Simulation summary

- amorphous Si3N4 with 4.3 NH2 and 4.3 NH per nm², reaction N-H* + Ru(EtCp)(dmpd) → N-Ru(dmpd)* + EtCpH (Ru(EtCp)(dmpd) = (2,4-dimethylpentadienyl)(ethylcyclopentadienyl)ruthenium) at a full inhibitor layer of acetic acid (bound by AcOH + NH2* → C2H3O2* + NH3; 4.3 per nm²), less one molecule per cell,, 1.16 nm² cell, gas at 10 Pa: transition-state theory on optB88-vdW//r2SCAN+rVV10 (remark: not checked against measurements; a spectator ligand has slipped on or left its metal; its edge-sharing tetrahedra may be unusually reactive; one patch of a glass that a learned potential made; the slab has a lower form; with estimated vibrations) log10 of the net rate per site in s⁻¹ at 150 °C, ignoring competing reactions -22.2, log10 of the net rate per site in s⁻¹ at 250 °C, ignoring competing reactions -18.4, log10 of the net rate per site in s⁻¹ at 350 °C, ignoring competing reactions -15.8